First-principles data

C<sub>6</sub>H<sub>6</sub>BClO<sub>2</sub> [P2<sub>1</sub>/c, #14] by r²SCAN+rVV10 → heat of formation -0.49 eV per atom
K4O(NO2)2 [Ccce] by r²SCAN → average Bader volume of K 21.0 Å³, average Bader volume of N 12.6 Å³, average Bader volume of O 18.5 Å³
NiO<sub>6</sub>RuSb [P-31c, #163] by HSE → calculated electronic band gap 2.18 eV
Ca<sub>2</sub>Ge<sub>3</sub>Pt<sub>4</sub>Sc [P-4m2, #115] by r²SCAN → reflectance (λ = 450 nm) 41 %, reflectance (λ = 550 nm) 46 %, reflectance (λ = 633 nm) 39 %, reflectance (λ = 650 nm) 40 %
BeSi<sub>3</sub>Yb<sub>2</sub> [Fmmm, #69] by r²SCAN → ε<sub>2</sub> at 3 eV excluding the intraband (Drude) term 14, ε<sub>2</sub> at 5 eV excluding the intraband (Drude) term 12
Se<sub>2</sub>Te<sub>4</sub>Ti<sub>3</sub> [P3m1, #156] by r²SCAN+rVV10 → atomic volume 25.7 Å³ per atom
manganese tungstate [P2<sub>1</sub>/c, #14] by r²SCAN+U → average Bader volume of Mn 10.0 Å³, average Bader volume of W 8.6 Å³, average Bader volume of O 12.8 Å³
Au<sub>2</sub>BaS<sub>2</sub> [I4<sub>1</sub>/amd, #141] by r²SCAN+rVV10 → Ba 5p electron count per atom (filled states) 6.0, band center ε_5p − E<sub>VBM</sub> of occupied Ba states -12.45 eV, Au 5d electron count per atom (filled states) 9.6, band center ε_5d − E<sub>VBM</sub> of occupied Au states -2.95 eV, S 3p electron count per atom (filled states) 5.0, band center ε_3p − E<sub>VBM</sub> of occupied S states -2.79 eV